Calculated properties

compound & symmetry & system & functional & density of electronic states g(E) within roughly 0.2 eV on either side of the Fermi level [states/eV per atom] & strain-induced change in total energy [meV atom⁻¹] & avg. in-plane stress (+ = tension) [GPa] \\
\hline
Y$_{2}$RuZnC & No. 123 & +2% biaxial strain in the (100) plane & DFT-PBEsol & 0.324 & 15.35 & 6.379 \\